Calculated properties

WC predicts that monoclinic Pb₅S₃SeSnTe₂ (Cm, #8) (remark: doubtful: it includes the strain energy of another functional's geometry) has an energy of mixing from SnPb5S3Te3 and SnPb5S3Se3 in the Cm structure of -6.251 meV/atom.